Ti substituting for W at the (211) twin boundary in C11b WSi2, substituting for W 1.6 Å from the boundary plane, one solute atom per 0.85 nm² by r2SCAN (remark: not checked against measurements) → solute binding energy relative to a substitutional site in bulk WSi2, negative if bound -0.16 eV